WSi2 (I4/mmm), Si vacancy by r²SCAN + transition-state theory with r²SCAN vibrations (remark: this method missed its lab check on diffusion in compounds) => log10 of the defect diffusion coefficient along the c axis in cm²/s at 300 °C -12.9